Q: What does DFT-PBEsol give for PtCo₃GeSi₃ [R3]?
A: The energy of formation is -0.51 eV per atom.

Task: estimate the HSE06@PBE result for a sheet of GaSe.
Answer: electron affinity 3.36 eV

Q: What does revPBE give for GeTiO3 [Pm-3m] (remark: doubtful)?
A: The mean electron mass is 0.30 electron masses.

Task: estimate the DFT-PBE result for rutile VO2 [P42/mnm] (+1.2% biaxial strain in the (001) plane).
Answer: strain normal to the (001) plane -0.734 %